At the LDA level, zinc-blende gallium nitride(1 1 0) (9.5 Å film) shows an electron affinity of 4.32 eV. In experiments on GaN (P63mc), the electron affinity is 4.1 eV.